1. amorphous InGaZnO4 with a low mass density of 5.24 g cm⁻³, O atom (bonded to 2 In and 1 Ga at 1.85 to 2.10 Å), quenched structure 8, no defects: r²SCAN (remark: such values missed their lab check; a learned potential made the glass) C_Q(¹⁷O) 5.05 MHz, quadrupolar asymmetry 0.44